DFT results

Formula & Space group & Method & Result \\
\hline
Cs2Pd2UTe4 & C2/m, monoclinic & r2SCAN+rVV10 & DOS(E$_F$) (with SOC) 0.36 per eV per atom \\
SrAgTe2S4 & I-42m & r2SCAN & DOS(E$_F$) (with SOC) 0.23 per eV per atom \\
Pt$_5$Sn & Cmmm & r2SCAN & DOS(E$_F$) (with SOC) 0.70 per eV per atom \\
Ni$_2$Ru$_2$Ir$_5$ & P$\bar{1}$ & r2SCAN & DOS(E$_F$) (with SOC) 1.03 per eV per atom; cohesive energy with SOC 5.91 eV per atom \\
CaLa$_2$Pd$_4$Sb$_3$ & P$\bar{4}$m2 & r2SCAN & DOS(E$_F$) (with SOC) 0.33 per eV per atom \\
Ca$_2$Pd$_4$AuAs$_3$ & P$\bar{4}$m2 & r2SCAN & DOS(E$_F$) (with SOC) 0.59 per eV per atom \\
Ti$_2$CoPt & P4/mmm & r2SCAN & DOS(E$_F$) (with SOC) 0.59 per eV per atom; cohesive energy with SOC 5.39 eV per atom \\
W$_5$Mo$_4$ & I4/mmm & r2SCAN & DOS(E$_F$) (with SOC) 0.41 per eV per atom \\
BaPtP$_2$ & P2/m & r2SCAN & DOS(E$_F$) (with SOC) 0.09 per eV per atom \\
BaSr$_2$Au$_9$ & R$\bar{3}$m & r2SCAN & DOS(E$_F$) (with SOC) 0.44 per eV per atom \\
AcHI & R$\bar{3}$m & r2SCAN+rVV10 & DOS(E$_F$) (with SOC) 0.14 per eV per atom \\
Ba$_2$RuOsO$_6$ & R$\bar{3}$m & r2SCAN & DOS(E$_F$) (with SOC) 0.31 per eV per atom \\
Sr$_6$Bi$_2$AsS & P2$_1$/c & r2SCAN+rVV10 & DOS(E$_F$) (with SOC) 0.29 per eV per atom \\
Ca$_3$PdSb$_3$ & C2/m & r2SCAN+rVV10 & DOS(E$_F$) (with SOC) 0.39 per eV per atom \\
Pd$_7$SnSb$_2$As$_2$ & I4/mmm & r2SCAN & DOS(E$_F$) (with SOC) 0.29 per eV per atom \\
W2MoMnB4 & Pmm2, orthorhombic & r2SCAN & DOS(E$_F$) (with SOC) 0.31 per eV per atom \\
Pt$_5$Bi$_8$I$_3$ & C2/m & r2SCAN+rVV10 & DOS(E$_F$) (with SOC) 0.29 per eV per atom \\
LaZnSn & P$\bar{6}$m2 & r2SCAN & DOS(E$_F$) (with SOC) 0.62 per eV per atom \\
Ba$_6$PtAgAu & P$\bar{3}$1c & r2SCAN & DOS(E$_F$) (with SOC) 0.51 per eV per atom \\
BaZnSn & P4/nmm & r2SCAN & DOS(E$_F$) (with SOC) 0.15 per eV per atom \\
AuAs3 & Pmm2 & r2SCAN & DOS(E$_F$) (with SOC) 0.31 per eV per atom \\
WPtAu & P4/nmm & r2SCAN & DOS(E$_F$) (with SOC) 0.46 per eV per atom \\
EuHgPb & P6$_3$mc & r2SCAN & DOS(E$_F$) (with SOC) 0.23 per eV per atom \\
La$_2$Au$_2$Bi & P4/mbm & r2SCAN+rVV10 & DOS(E$_F$) (with SOC) 0.46 per eV per atom \\